{"formula": "amorphous phase of GeSe2", "case": "one CH4 molecule", "xc": "r²SCAN+rVV10", "remark": "not checked against measurements; a learned potential made the glass; in some cells the gas only turns or shifts at the saddle, or the barrier is only a lower bound for its path, or a lower path may be missing", "median permeation activation energy EP (5 cells, maximum along the most favorable pathway through the glass, measured from the free gas) [eV]": 0.84, "ZPVE-corrected permeation energy barrier (top of the easiest percolation path through the glass, free gas taken as zero, median over 5 cells) [eV]": 0.91}
{"formula": "a-SiO2 (normal density, bond-switching model)", "case": "one HCl molecule, at one cell's bottleneck, in a ring of 7 Si and 7 O atoms, centred 2.27 Å from the nearest atom of the undisturbed glass, closest contact H to O 1.92 Å", "xc": "r²SCAN on r²SCAN+rVV10 geometries", "remark": "not checked against measurements; the glass is a bond-switching model; the top is approximate, as no saddle converged", "energy barrier for permeation from the gas phase to the highest saddle point on the most favourable path through the glass [eV]": 1.29, "bottleneck energy of the easiest diffusion path through the glass, relative to the most stable site [eV]": 1.40}
{"formula": "amorphous phase of Ta2O5", "case": "one Ne atom", "xc": "r²SCAN+rVV10", "remark": "not checked against measurements; a learned potential made the glass; in some cells the top is approximate, as no saddle converged, or the barrier is only a lower bound for its path", "median permeation activation energy EP (5 cells, maximum along the most favorable pathway through the glass, measured from the free gas) [eV]": 1.33, "ZPVE-corrected permeation energy barrier (top of the easiest percolation path through the glass, free gas taken as zero, median over 5 cells) [eV]": 1.37, "median diffusion barrier over 5 cells (highest point on the lowest-barrier path through the glass, relative to the lowest-energy site) [eV]": 1.46, "diffusion barrier including zero-point energy, from the lowest-energy site to the top of the easiest path through the glass (median over 5 cells) [eV]": 1.48}
{"formula": "amorphous phase of GeO2", "case": "one Ar atom, at one cell's bottleneck, in a ring of 8 Ge and 8 O atoms, centred 2.09 Å from the nearest atom of the undisturbed glass, closest contact Ar to O 2.60 Å", "xc": "r²SCAN+rVV10", "remark": "not checked against measurements; a learned potential made the glass", "energy barrier for permeation from the gas phase to the highest saddle point on the most favourable path through the glass [eV]": 0.94, "bottleneck energy of the easiest diffusion path through the glass, relative to the most stable site [eV]": 1.20, "ZPE correction to the permeation barrier [eV]": 0.02}
{"formula": "amorphous phase of Zr2Al2O7", "case": "one N2 molecule", "xc": "r²SCAN on r²SCAN+rVV10 geometries", "remark": "not checked against measurements; a learned potential made the glass; for the intact gas, which may also react with the glass; in some cells the gas is partly an ion, which semilocal DFT favours, or one of the path's saddles is unconfirmed, so the barrier may be too low, or a lower path may be missing, or the barrier is only a lower bound for its path", "median permeation activation energy EP (5 cells, maximum along the most favorable pathway through the glass, measured from the free gas) [eV]": 5.34, "median diffusion barrier over 5 cells (highest point on the lowest-barrier path through the glass, relative to the lowest-energy site) [eV]": 3.72}
{"formula": "amorphous phase of GeS2", "case": "one Ne atom, bottleneck geometry for a single cell: centre to nearest atom of the empty glass 2.69 Å, shortest guest–glass separation Ne···S 2.78 Å", "xc": "r²SCAN on r²SCAN+rVV10 geometries", "remark": "not checked against measurements; a learned potential made the glass; the top is approximate, as no saddle converged", "energy barrier for permeation from the gas phase to the highest saddle point on the most favourable path through the glass [eV]": 0.24, "bottleneck energy of the easiest diffusion path through the glass, relative to the most stable site [eV]": 0.28}
{"formula": "amorphous SiOₓ with x = 1.5 (modelled as Si44O66)", "case": "one He atom", "xc": "PBE0-D3(BJ) on r²SCAN+rVV10 geometries", "remark": "not checked against measurements; the glass is a bond-switching model", "median permeation activation energy EP (5 cells, maximum along the most favorable pathway through the glass, measured from the free gas) [eV]": 0.18, "median diffusion barrier over 5 cells (highest point on the lowest-barrier path through the glass, relative to the lowest-energy site) [eV]": 0.23}
{"formula": "amorphous As2Se3", "case": "one H2 molecule, at one cell's bottleneck, centred 1.52 Å from the nearest atom of the undisturbed glass, closest contact H to Se 2.63 Å", "xc": "r²SCAN+rVV10", "remark": "not checked against measurements; a learned potential made the glass", "energy barrier for permeation from the gas phase to the highest saddle point on the most favourable path through the glass [eV]": 0.29, "bottleneck energy of the easiest diffusion path through the glass, relative to the most stable site [eV]": 0.38, "ZPE correction to the permeation barrier [eV]": 0.07}
{"formula": "amorphous phase of Ga2O3", "case": "one Ar atom, bottleneck geometry for a single cell: centre to nearest atom of the empty glass 1.81 Å, shortest guest–glass separation Ar···O 2.50 Å", "xc": "r²SCAN on r²SCAN+rVV10 geometries", "remark": "not checked against measurements; a learned potential made the glass; bonds of the glass change; what the saddle joins is unconfirmed; a lower path may be missing; the top is approximate, as no saddle converged", "energy barrier for permeation from the gas phase to the highest saddle point on the most favourable path through the glass [eV]": 5.37, "bottleneck energy of the easiest diffusion path through the glass, relative to the most stable site [eV]": 4.07}
{"formula": "amorphous phase of CaMgSi2O6", "case": "one He atom, at one cell's bottleneck, in a ring of 2 Ca, 1 Mg, 1 Si and 4 O atoms, centred 1.98 Å from the nearest atom of the undisturbed glass, closest contact He to Ca 2.15 Å", "xc": "r²SCAN on r²SCAN+rVV10 geometries", "remark": "not checked against measurements; a learned potential made the glass", "energy barrier for permeation from the gas phase to the highest saddle point on the most favourable path through the glass [eV]": 0.71, "bottleneck energy of the easiest diffusion path through the glass, relative to the most stable site [eV]": 0.62}
{"formula": "amorphous Sc2O3", "case": "one He atom, at one cell's bottleneck, in a ring of 4 Sc and 4 O atoms, centred 1.51 Å from the nearest atom of the undisturbed glass, closest contact He to Sc 2.15 Å", "xc": "PBE0-D3(BJ) on r²SCAN+rVV10 geometries", "remark": "not checked against measurements; a learned potential made the glass; bonds of the glass change; a lower path may be missing", "energy barrier for permeation from the gas phase to the highest saddle point on the most favourable path through the glass [eV]": 1.94, "bottleneck energy of the easiest diffusion path through the glass, relative to the most stable site [eV]": 1.64}
{"formula": "amorphous MgAl2O4", "case": "one Ne atom, at one cell's bottleneck, in a ring of 4 Al, 1 Mg and 5 O atoms, centred 1.38 Å from the nearest atom of the undisturbed glass, closest contact Ne to O 2.18 Å", "xc": "r²SCAN on r²SCAN+rVV10 geometries", "remark": "not checked against measurements; a learned potential made the glass; bonds of the glass change", "energy barrier for permeation from the gas phase to the highest saddle point on the most favourable path through the glass [eV]": 2.75, "bottleneck energy of the easiest diffusion path through the glass, relative to the most stable site [eV]": 2.13}
{"formula": "amorphous Y2Si2O7", "case": "one H2 molecule, at one cell's bottleneck, in a ring of 3 Y, 1 Si and 4 O atoms, centred 1.6 Å from the nearest atom of the undisturbed glass, closest contact H to O 1.75 Å", "xc": "rev-vdW-DF2 on r²SCAN+rVV10 geometries", "remark": "not checked against measurements; a learned potential made the glass; a lower path may be missing", "energy barrier for permeation from the gas phase to the highest saddle point on the most favourable path through the glass [eV]": 1.45, "bottleneck energy of the easiest diffusion path through the glass, relative to the most stable site [eV]": 1.60}
{"formula": "amorphous phase of Y2O3", "case": "one H2 molecule, at one cell's bottleneck, in a ring of 3 Y and 3 O atoms, centred 1.68 Å from the nearest atom of the undisturbed glass, closest contact H to O 1.62 Å", "xc": "rev-vdW-DF2 on r²SCAN+rVV10 geometries", "remark": "not checked against measurements; a learned potential made the glass; bonds of the glass change; for the intact gas, which may also react with the glass; counted from a lower form of the glass; a lower path may be missing", "energy barrier for permeation from the gas phase to the highest saddle point on the most favourable path through the glass [eV]": 1.88, "bottleneck energy of the easiest diffusion path through the glass, relative to the most stable site [eV]": 1.81}
{"formula": "amorphous Nb2O5", "case": "one N2 molecule, at one cell's bottleneck, in a ring of 7 Nb and 7 O atoms, centred 1.93 Å from the nearest atom of the undisturbed glass, closest contact N to O 2.31 Å", "xc": "PBE0-D3(BJ) on r²SCAN+rVV10 geometries", "remark": "not checked against measurements; a learned potential made the glass; bonds of the glass change", "energy barrier for permeation from the gas phase to the highest saddle point on the most favourable path through the glass [eV]": 2.02, "bottleneck energy of the easiest diffusion path through the glass, relative to the most stable site [eV]": 2.22}
{"formula": "amorphous phase of Al2SiO5", "case": "one Ne atom, at one cell's bottleneck, in a ring of 4 Al, 2 Si and 6 O atoms, centred 1.43 Å from the nearest atom of the undisturbed glass, closest contact Ne to O 2.23 Å", "xc": "r²SCAN+rVV10", "remark": "not checked against measurements; a learned potential made the glass", "energy barrier for permeation from the gas phase to the highest saddle point on the most favourable path through the glass [eV]": 1.86, "ZPE correction to the permeation barrier [eV]": 0.04}
{"formula": "amorphous La2Si2O7", "case": "one He atom, at one cell's bottleneck, in a ring of 3 La, 2 Si and 5 O atoms, centred 1.85 Å from the nearest atom of the undisturbed glass, closest contact He to O 2.20 Å", "xc": "rev-vdW-DF2 on r²SCAN+rVV10 geometries", "remark": "not checked against measurements; a learned potential made the glass", "energy barrier for permeation from the gas phase to the highest saddle point on the most favourable path through the glass [eV]": 0.64, "bottleneck energy of the easiest diffusion path through the glass, relative to the most stable site [eV]": 0.59}
{"formula": "silicon-rich amorphous SiN:H containing 13 at.% hydrogen (modeled as Si52N56H16)", "case": "one NH3 molecule", "xc": "rev-vdW-DF2 on r²SCAN+rVV10 geometries", "remark": "not checked against measurements; the glass is a bond-switching model; for the intact gas, which may also react with the glass; in some cells the gas only turns or shifts at the saddle, or a lower path may be missing, or the gas reacts beyond the saddle, or one of the path's saddles is unconfirmed, so the barrier may be too low", "median permeation activation energy EP (5 cells, maximum along the most favorable pathway through the glass, measured from the free gas) [eV]": 3.37, "median diffusion barrier over 5 cells (highest point on the lowest-barrier path through the glass, relative to the lowest-energy site) [eV]": 3.84}
{"formula": "amorphous phase of SnO2", "case": "one He atom, at one cell's bottleneck, in a ring of 5 Sn and 5 O atoms, centred 1.44 Å from the nearest atom of the undisturbed glass, closest contact He to O 1.98 Å", "xc": "PBE0-D3(BJ) on r²SCAN+rVV10 geometries", "remark": "not checked against measurements; a learned potential made the glass", "energy barrier for permeation from the gas phase to the highest saddle point on the most favourable path through the glass [eV]": 1.72, "bottleneck energy of the easiest diffusion path through the glass, relative to the most stable site [eV]": 1.74}
{"formula": "amorphous TiSi2O6", "case": "one CO molecule, at one cell's bottleneck, in a ring of 1 Ti, 7 Si and 8 O atoms, centred 1.7 Å from the nearest atom of the undisturbed glass, closest contact O to O 2.58 Å", "xc": "r²SCAN+rVV10", "remark": "not checked against measurements; a learned potential made the glass", "energy barrier for permeation from the gas phase to the highest saddle point on the most favourable path through the glass [eV]": 0.84, "bottleneck energy of the easiest diffusion path through the glass, relative to the most stable site [eV]": 1.40, "ZPE correction to the permeation barrier [eV]": 0.06}